DFT results

## chalcopyrite CuGaTe2, temperature: 300, doping: 20
a relaxation time of 10 fs in r²SCAN with spin-orbit coupling results
peak power factor with electrons at 300 K for 10 fs: 8.7 μW/(cm K²)
peak power factor with holes at 300 K for 10 fs: 5.0 μW/(cm K²)

## NiMn3Fe4O12 (R32)
r²SCAN+U results
net magnetic moment: 0.00 μB per atom